Simulation summary

Si: silicon with 2 C and 1 O added, and 2 Si removed, structure d45c25 was studied in PBEsol, where its energy relative to the starting structure equals -1.73 eV.
HfO2 structure no. 959893 (polar orthorhombic, atoms inserted: 1 O, 1 Y and 2 H, atoms removed: 1 Hf, defect charge: +1) was studied in PBEsol, where its energy relative to the starting structure equals -0.46 eV.